Simulation summary

## a Si vacancy near the interface of SiO2 on 4H-SiC(11-20), 3.8 Å into the 4H-SiC from interface 1, at a site bonded to 4 C
HSE06 results
remark: one site in one model; the defect moves or rebonds away from this site; this method missed its lab check
isotropic C-13 hyperfine coupling of the atom with the most spin (charge state +1): 117.3 MHz

## Al2O3/4H-SiC(0001) interface with one nearby Si atom replaced by C, Si-face (0001) 4H-SiC/Al2O3 interface 1, 1.0 Å into the 4H-SiC, 3C+1O coordination
HSE06 results
remark: one site in one model; this method missed its lab check
isotropic C-13 hyperfine coupling of the atom with the most spin (charge state +1): 87.4 MHz

## carbon substituting for oxygen together with added hydrogen near the amorphous HfO2/amorphous InGaZnO4 interface, z = 3.1 Å into amorphous InGaZnO4, with z = 0 at interface 1
HSE06 results
remark: one site in one model; its depth differs with its charge; this method missed its lab check
isotropic C-13 hyperfine coupling of the atom with the most spin (charge state +2): 86.3 MHz

## interstitial C near the interface of HfO2/SiO2 on Si(001) (model 2), 0.1 Å into the amorphous SiO2 from interface 3, the second interface of SiO2 with HfO2, bonded to 2 O + 1 Si at charge +2, bonded to 1 Hf + 1 O + 1 Si at charge -1
HSE06 results
remark: one site in one model; this method missed its lab check
isotropic C-13 hyperfine coupling of the atom with the most spin (charge state -1): 51.7 MHz